| crystal | symmetry | system | functional | remark | result |
|---|---|---|---|---|---|
| NbTa2VS8 | Pmmm | -3% biaxial strain in (001), no Poisson relaxation | PBEsol | doubtful | strain energy 35.49 meV/atom |
| NiCo2Fe3 | Cmmm | uniaxial ε_[100] = +3%, ε⊥ = 0 | EAM (force field) | doubtful: it relaxed to a cell whose proportions differ from the given one's by over 8% | strain energy 8.874 meV/atom; uniaxial tensile stress (negative in compression) 8.056 GPa |
| PtHfSe2Te2 | - | ultrathin sheet, under an in-plane biaxial strain of +0.75% | PET-OMAD-S (machine-learned potential) | - | strain energy 0.905 meV/atom; mean in-plane 2D stress (positive = tensile) 0.486 N/m |
| Pb2SnTiO6 | I4/m | -1% biaxial strain in the (100) plane | PET-MAD-S 1.6 (machine-learned potential) | - | strain energy 2.450 meV/atom; mean in-plane stress (negative in compression) -3.141 GPa |